First-principles data

Crystal, Symmetry, System, Functional, Remark, Maximum local spin moment [μB]
CsRbMgCrH6, P3m1, spins alternating (0001) planes, TASK, -, 2.138
BaCr2O5, "Pmmn, No. 59", uniaxial strain ∥ [001]: +3%, r2SCAN+rVV10, doubtful: the result may have an error that comes from the set-up or the analysis, 1.590